NpCo2 (space group No. 227), (001) plane strained biaxially by +0.75%; r2SCAN meta-GGA; magnetic moment: 0.69 μB per atom